First-principles data

compound  system  functional  remark  result
β-Si3N4(0001) termination carrying 6.0 NH2 + 6.0 NH per nm²  Hf atom (in C12H27HfO3; bonded to 3 O, and to 2 N of the surface) of the adsorbed product of the step N-H* + Hf(OtBu)4 → N-Hf(OtBu)3* + tBuOH, areal coverage of 0.67 per square nanometer  PBEsol ΔSCF on r²SCAN+rVV10 geometries  its lab check passed, but had no case like this; its calibration, in a metal, may not carry over; the product may have lower forms; less sure for a transition metal in a compound  Hf 4f7/2 binding energy (referenced to the vacuum level of the adsorbate-free surface, calibrated to one measured line) 19.69 eV
fluorinated (-111) surface of monoclinic HfO2 with 18.3 F atoms per nm²  surface Hf atom (bonded to 4 F and O, and to 2 N of the adsorbate; 0.1 Å below the adsorbate-free surface's top heavy atom) beside intact adsorbed SiMe2(NMe2)2, areal coverage of 0.76 per square nanometer  PBEsol ΔSCF on r²SCAN+rVV10 geometries  its lab check passed, but had no case like this; the surface is metastable, as it has a lower form; its calibration, in a metal, may not carry over; a bond of the surface opens; less sure for a transition metal in a compound  Hf 4f7/2 binding energy (referenced to the vacuum level of the adsorbate-free surface, calibrated to one measured line) 24.40 eV
SiO2(101) (α-cristobalite, OSiMe3: 2.4 nm⁻², OH: 2.4 nm⁻²)  Hf atom (bonded to 4 F, and to O of the surface) of intact adsorbed HfF4, areal coverage of 0.61 per square nanometer  HSE06 ΔSCF on r²SCAN+rVV10 geometries  its lab check passed, but had no case like this; one of several forms of this termination; its calibration, in a metal, may not carry over; less sure for a transition metal in a compound  Hf 4f7/2 binding energy (referenced to the vacuum level of the adsorbate-free surface, calibrated to one measured line) 23.10 eV
bare a-InGaZnO4  Hf atom (bonded to 3 N and 5 C, and to O of the surface) of intact adsorbed HfCp(NMe2)3, areal coverage of 0.86 per square nanometer  HSE06 ΔSCF on r²SCAN+rVV10 geometries  its lab check passed, but had no case like this; one small patch, and a learned potential made the glass; its calibration, in a metal, may not carry over; less sure for a transition metal in a compound  Hf 4f7/2 binding energy (referenced to the vacuum level of the adsorbate-free surface, calibrated to one measured line) 21.83 eV
clean GaAs(110) surface  Hf atom (bonded to 4 Cl, and to 2 As and Ga of the surface) of intact adsorbed HfCl4, areal coverage of 0.74 per square nanometer  r²SCAN ΔSCF on r²SCAN+rVV10 geometries  its lab check passed, but had no case like this; its calibration, in a metal, may not carry over; less sure, as electrons probably drifted into a level that the hole pulls down; less sure for a transition metal in a compound  Hf 4f7/2 binding energy (referenced to the vacuum level of the adsorbate-free surface, calibrated to one measured line) 22.17 eV
H-terminated Si(111) (one H per top-layer Si atom)  Hf atom (in C9H24HfN3; bonded to 3 N, and to Si of the surface) of the adsorbed product of the step Si-H* + Hf(NEtMe)4 → Si-Hf(NEtMe)3* + HNEtMe, areal coverage of 0.87 per square nanometer  r²SCAN ΔSCF on r²SCAN+rVV10 geometries  its lab check passed, but had no case like this; its calibration, in a metal, may not carry over; the product may have lower forms; less sure for a transition metal in a compound  Hf 4f7/2 binding energy (referenced to the vacuum level of the adsorbate-free surface, calibrated to one measured line) 20.30 eV
bare W(110)  Hf atom (bonded to 4 I, and to 4 W of the surface) of intact adsorbed HfI4, coverage 0.88 per nm²  r²SCAN ΔSCF on r²SCAN+rVV10 geometries  its lab check passed, but had no case like this; partly dissociated, with a bond stretched by over 18%; its calibration, in a metal, may not carry over; less sure for a transition metal in a compound  Hf 4f7/2 binding energy (referenced to the Fermi level, calibrated to one measured line) 15.01 eV
hydroxylated α-Al2O3(0001), with 15.3 bridging OH per nm²  Hf atom (bonded to 4 Cl, and to 3 O of the surface) of intact adsorbed HfCl4, coverage 0.73 per nm²  PBEsol ΔSCF on r²SCAN+rVV10 geometries  its lab check passed, but had no case like this; its calibration, in a metal, may not carry over; less sure for a transition metal in a compound  Hf 4f7/2 binding energy (referenced to the vacuum level of the adsorbate-free surface, calibrated to one measured line) 20.92 eV